First-principles data

formula; symmetry; case; functional; result
Mg2ZnO3; P-3m1; -0.5% uniaxial strain along [0001]; PBEsol+D3(BJ); εs 13
Ni1 Pd1; P-6m2; -; DFT (PBEsol); "transverse acoustic velocity vT in polycrystalline form 2.448 km/s; Debye temperature from elastic constants 351.1 K"
As4 Ga5 Sb1; Cm; -; MACE-MPA-0 (machine-learned potential); Debye temperature from elastic constants 271.0 K
Al1 B3 N4; P-6m2; at 1 GPa; r2SCAN+D4; cell volume per atom 10 Å³/atom